Computed values

Hf-Rh-Zn compound Hf2RhZn [P4/mmm] by DFT-r2SCAN => energy of formation -0.53 eV per atom
Rb3YF6 (rubidium yttrium fluoride) [I4/mmm] by DFT-r2SCAN => energy of formation -3.46 eV per atom
Li2CeTeO6 [R-3] by DFT-r2SCAN => energy of formation -2.26 eV per atom
C17H18O5 [C2] by r2SCAN+rVV10 => energy of formation -0.27 eV per atom
Sr-Pd-Ag compound Sr4PdAg [C2/c] by DFT-r2SCAN => energy of formation -0.30 eV per atom
InTa4Te8 (indium tantalum telluride) [F-43m] by r2SCAN+rVV10 => energy of formation -0.40 eV per atom
K2WBr4F2 [C2/m] by r2SCAN+U+rVV10 => energy of formation -1.82 eV per atom
Zr-Mn-Ga compound Zr3Mn2Ga6 [Pmmn] by DFT-r2SCAN => energy of formation -0.55 eV per atom
YCuSn [P63/mmc] by DFT-r2SCAN => energy of formation -0.63 eV per atom
Cs2CaPuI6 (cesium calcium plutonium iodide) [Fm-3m] by r2SCAN+rVV10 => energy of formation -1.66 eV per atom
Ni5Pt2Si3 [Cmc21] by DFT-r2SCAN => energy of formation -0.48 eV per atom
CoTcCl6 (cobalt technetium chloride) [C2/m] by r2SCAN+U+rVV10 => energy of formation -0.96 eV per atom
La7Ni5In6Ge3 (lanthanum nickel indium germanide) [P-6] by DFT-r2SCAN => energy of formation -0.68 eV per atom
V4IrGaC2 (vanadium iridium gallium carbide) [P-6m2] by DFT-r2SCAN => energy of formation -0.61 eV per atom
Rb2Pu3TiO12 [R-3] by r2SCAN+U => energy of formation -2.61 eV per atom
TlTiF5 (thallium titanium fluoride) [Imma] by DFT-r2SCAN => energy of formation -3.22 eV per atom
RbK2Mg2Cl7 (rubidium potassium magnesium chloride) [I4/mmm] by r2SCAN+rVV10 => energy of formation -2.29 eV per atom
Ag-Au-Bi compound AgAu14Bi [P4/mmm] by DFT-r2SCAN => energy of formation 0.03 eV per atom
Ca-Pt-Al compound Ca3Pt3Al8 [C2/m] by DFT-r2SCAN => energy of formation -0.78 eV per atom
HgNi2Br6 (mercury nickel bromide) [P-31m] by r2SCAN+U+rVV10 => energy of formation -0.60 eV per atom
Sr2SiS4 [Ama2] by r2SCAN+rVV10 => energy of formation -1.81 eV per atom
MgScZrS4 (magnesium scandium zirconium sulfide) [Imma] by DFT-r2SCAN => energy of formation -1.89 eV per atom
Y2NiIr3Si4 (yttrium nickel iridium silicide) [P-4m2] by DFT-r2SCAN => energy of formation -1.04 eV per atom
Y-Ni-Zn compound YNi2Zn2 [I4/mmm] by DFT-r2SCAN => energy of formation -0.35 eV per atom
TiMnIrSi (titanium manganese iridium silicide) [F-43m] by DFT-r2SCAN => energy of formation -0.74 eV per atom
Sr4Pt3Au [Pmm2] by DFT-r2SCAN => energy of formation -0.88 eV per atom
Pb2NiPaS5 [Cmc21] by DFT-r2SCAN => energy of formation -1.04 eV per atom
Li5USe5 [C2/m] by DFT-r2SCAN => energy of formation -1.39 eV per atom
NaCl3 (sodium chloride) [Pm-3n] by DFT-r2SCAN => energy of formation -0.78 eV per atom
Sr-Ca-Cu compound Sr2CaCu [Cmcm] by DFT-r2SCAN => energy of formation 0.02 eV per atom
Cs6TiS4 (cesium titanium sulfide) [P63mc] by r2SCAN+rVV10 => energy of formation -1.33 eV per atom
W3MoTe4Se4 [P3m1] by r2SCAN+rVV10 => energy of formation -0.35 eV per atom